DFT results

With rSCAN, we obtain for ZnGaAlS2O2 (C2, monoclinic) (+2% (001) biaxial strain, out-of-plane dimension fixed) a calculated electronic band gap of 1.75 eV.

With LDA, we obtain for La3ZnIn2 (P4/mmm) a calculated electronic band gap of 0.00 eV.

With HSEsol+SOC, we obtain for NbGe2 (Fddd, orthorhombic) a calculated electronic band gap of 0.00 eV. In the lab, NbGe2 (phase not stated) shows a band gap of 0 eV (metallic, no gap).

Calculations on Ta2WAl3 (R-3m, rhombohedral) (lattice fixed to that of Hf2WAl3) with PBEsol yield a calculated electronic band gap of 0.00 eV.